Calculated properties

Crystal, Symmetry, Case, Theory, Result
Ba2Lu2O5, #46, "V_O⁰ (site 3 of 3), 36 atoms per supercell, pure elements as reference", MACE-MPA-0+D3(BJ) (machine-learned potential), formation energy 5.04 eV
CdHg3Ge2Te8, C2, -, PET-MAD-S 1.6 (machine-learned potential), polycrystalline transverse sound velocity 1.339 km s⁻¹; θD from the mean sound velocity 135.7 K
B2Ta3, #127, "O_B, substitution level 1/12", r2SCAN meta-GGA, electronic DOS in a window of about ±0.4 eV centered on the Fermi energy 0.292 states/eV per atom
ordered Hg0.25Zn0.75S0.25Te0.75(11-20) slab, #156, film thickness 6.4 Å, BEEF-vdW, IP 5.63 eV